Computed values

Zn5Rh4Mn (C2/m) / r2SCAN / shear modulus μ 65.3 GPa / Young modulus 174 GPa / ν 0.33 / mass per unit volume 9.77 g/cc / inverse volume compressibility 170 GPa / Ranganathan–Ostoja-Starzewski anisotropy index 2.1